Simulation summary

| compound | system | theory | net spin within the atom's Voronoi cell [electrons] |
|---|---|---|---|
| 4H-silicon carbide | substitutional vanadium on the Si site neighboring substitutional Be on the Si site, 4H polytype, charge -2, spin 1/2, on the hexagonal site of Si and the quasi-cubic site of Si, about Cs symmetry, nucleus: V with 4 C at 1.85 to 2.09 Å, part of the defect and with the most spin | PBEsol on HSE06 geometries | 0.915 |